- TiRu5Si4 (space group P4/mmm), As substituting for Si (site 2 of 2), 1 in 16: PET-MAD-S 1.6 (machine-learned potential) energy of substitution 1.77 eV
- ordered MgSe$_{0.5}$Te$_{0.5}$ (space group P4/mmm, #123): mBEEF volume 23.3 Å³/atom